Simulation summary

CuBi2S4 (#12) / HSE06 / theoretical energy gap: 0.00 eV
Cd5BeS3Te3 (#8), ε_biax = -3.6% in the (001) plane / HSE06 / theoretical energy gap: 1.54 eV
ordered Cd0.2Zn0.8O (#71) / HSE06 / theoretical energy gap: 1.97 eV
Ni2Ag2Cu3Al3 (#8) / MS0 / theoretical energy gap: 0.00 eV
MgPb3TeSe3 (#6) / HSE06 / theoretical energy gap: 0.66 eV
Ni4Sn (R-3m), on the lattice of Cu4Sn / LDA / theoretical energy gap: 0.00 eV
CrS (#194), ε_biax = +2.4% in the (0001) plane, all other strains zero / PBEsol / theoretical energy gap: 0.00 eV
BeCdHgS3 (#8) / GLLB-SC / theoretical energy gap: 2.24 eV